Computed values

Compound & Symmetry & Functional & Remark & Energy of mixing from Co3Ge4 and Co3Si4 in the C2/m structure [meV/atom] \\
\hline
Co3Si2Ge2 & Cm & HSE06 & doubtful: the cell and its end members may not have kept one structure & 13.80 \\